With PBEsol, we obtain for Li2MnSiO4 (space group Fmm2) a lattice constant a of 6.239 angstrom, a lattice parameter b of 6.248 angstrom, a lattice parameter c of 8.500 angstrom, a ρ_calc of 3.226 g/cc, a mean nearest-neighbor separation of 1.774 angstrom and a minimum first-shell distance around O of 1.651 angstrom.

Calculations on Cu2InGaO4 (space group P-3m1) (+2.4% uniaxial strain along [1-100]) with PBEsol yield a lattice constant a of 3.188 angstrom, a lattice parameter c of 11.50 angstrom, a ρ_calc of 6.266 g/cc, a mean nearest-neighbor separation of 1.897 angstrom, a minimum first-shell distance around O of 1.832 angstrom and a distance from O to its farthest first-shell neighbor of 2.095 angstrom.

With PBEsol, we obtain for mercury(II) sulfide (space group P3_121, no. 152) (under 2 GPa) a lattice constant a of 3.839 angstrom, a lattice parameter c of 9.407 angstrom, a ρ_calc of 9.652 g/cc, a mean nearest-neighbor separation of 2.663 angstrom, a minimum first-shell distance around Hg of 2.663 angstrom and a distance from Hg to its farthest first-shell neighbor of 2.797 angstrom. In experiments on HgS (cinnabar, P3121) at ambient pressure, a = 4.146, c = 9.497 Å and the density is 8.09 g/cm³.

Calculations on Ga8Te3Se3S2 (space group Pm) with PBE+D3(BJ) yield a lattice constant a of 6.633 angstrom, a lattice parameter b of 3.860 angstrom, a lattice parameter c of 16.12 angstrom, a ρ_calc of 4.997 g/cc, a mean nearest-neighbor separation of 2.461 angstrom and a lattice parameter β (conventional cell) of 91.69 degrees.

Calculations on Hf3S4Se2 (space group P-3m1, no. 164) with PBE+D3(BJ) yield a lattice constant a of 3.642 angstrom, a lattice parameter c of 17.56 angstrom, a ρ_calc of 6.762 g/cc, a mean nearest-neighbor separation of 2.584 angstrom, a minimum first-shell distance around Se of 2.653 angstrom and a distance from Se to its farthest first-shell neighbor of 2.653 angstrom.

With PBE+D3(BJ), we obtain for ordered Mg0.5Zn0.5Cl2 (space group C2/m, no. 12) ((100) biaxial strain, ε = -1.6%) a lattice constant a of 12.03 angstrom, a lattice parameter b of 3.532 angstrom, a lattice parameter c of 6.111 angstrom, a ρ_calc of 3.004 g/cc, a mean nearest-neighbor separation of 2.466 angstrom and a minimum first-shell distance around Cl of 2.462 angstrom.

Calculations on ordered Sr0.5Ba0.5TiO3 (space group P4/mmm, no. 123) ((001) biaxial strain, ε = +2%) with PBEsol yield a lattice constant a of 4.010 angstrom, a lattice parameter c of 7.764 angstrom, a ρ_calc of 5.542 g/cc, a mean nearest-neighbor separation of 2.130 angstrom, a minimum first-shell distance around Ba of 2.832 angstrom and a distance from Ba to its farthest first-shell neighbor of 2.836 angstrom.

With PBE+D3(BJ), we obtain for ordered W0.75Mo0.25SSe (space group P3m1, no. 156) (+2.4% strain applied along the [1-100] axis) a lattice constant a of 3.268 angstrom, a lattice parameter c of 24.83 angstrom, a ρ_calc of 8.006 g/cc, a mean nearest-neighbor separation of 2.460 angstrom, a minimum first-shell distance around W of 2.413 angstrom and a distance from W to its farthest first-shell neighbor of 2.549 angstrom.

With PBE, we obtain for Mo3C (space group Cmcm, no. 63) (under 6 GPa) a lattice constant a of 2.970 angstrom, a lattice parameter b of 9.236 angstrom, a lattice parameter c of 7.386 angstrom, a ρ_calc of 9.830 g/cc, a mean nearest-neighbor separation of 2.212 angstrom and an average distance from the Mo site to its 2 nearest neighbors of 2.218 angstrom.

With PBEsol, we obtain for NbVO4 (space group Pmn21) a lattice constant a of 2.982 angstrom, a lattice parameter b of 9.366 angstrom, a lattice parameter c of 4.674 angstrom, a ρ_calc of 5.287 g/cc, a mean nearest-neighbor separation of 1.917 angstrom and a minimum first-shell distance around Nb of 1.864 angstrom.

With PBE, we obtain for layered hexagonal scandium(III) nitride (initially P63/mmc) a lattice constant a of 3.731 angstrom, a lattice parameter c of 4.506 angstrom, a ρ_calc of 3.604 g/cc, a mean nearest-neighbor separation of 2.154 angstrom and a shortest Sc nearest-neighbor distance of 2.154 angstrom. In experiments on ScN (NaCl type, Fm-3m), the density is 4.34 g/cm³ (298 K).

Calculations on calcium dihydride (space group Fm-3m, no. 225) (under 1.5 GPa) with PBEsol yield a lattice constant a of 5.313 angstrom, a ρ_calc of 1.864 g/cc, a mean nearest-neighbor separation of 2.301 angstrom, a minimum first-shell distance around H of 2.301 angstrom, a distance from H to its farthest first-shell neighbor of 2.301 angstrom and a relative change in volume ΔV/V_0 of -3.000 %. In the lab, CaH2 (orthorhombic, Pnma) at ambient pressure shows a density of 1.902 g/cm³.

Calculations on scandium orthotantalate (space group P-1, no. 2) (+0.5% strain applied along the [100] axis) with PBEsol yield a lattice constant a of 5.000 angstrom, a lattice parameter b of 5.105 angstrom, a lattice parameter c of 5.180 angstrom, a ρ_calc of 7.397 g/cc, a mean nearest-neighbor separation of 1.985 angstrom and a minimum first-shell distance around Sc of 2.064 angstrom.

With PBE+D3(BJ), we obtain for Al2NP (space group R3m, no. 160) ((0001) biaxial strain, ε = -2%) a lattice constant a of 3.376 angstrom, a lattice parameter c of 17.53 angstrom, a ρ_calc of 2.849 g/cc, a mean nearest-neighbor separation of 2.012 angstrom, a minimum first-shell distance around Al of 1.897 angstrom and a distance from Al to its farthest first-shell neighbor of 2.018 angstrom.

With PBE, we obtain for Fe5NiO8 (space group R-3m, no. 166) ((0001) biaxial strain, ε = +0.5%) (remark: not the ground state) a lattice constant a of 5.990 angstrom, a lattice parameter c of 14.64 angstrom, a ρ_calc of 5.101 g/cc, a mean nearest-neighbor separation of 1.962 angstrom, a minimum first-shell distance around Fe of 1.915 angstrom and a distance from Fe to its farthest first-shell neighbor of 2.075 angstrom.

With PBEsol, we obtain for Pb2HfNbO6 (space group P4/mmm, no. 123) ((110) biaxial strain, ε = +1.2%) a lattice constant a of 4.071 angstrom, a lattice parameter c of 8.256 angstrom, a ρ_calc of 9.489 g/cc, a mean nearest-neighbor separation of 2.196 angstrom, a minimum first-shell distance around Nb of 2.030 angstrom and a distance from Nb to its farthest first-shell neighbor of 2.036 angstrom.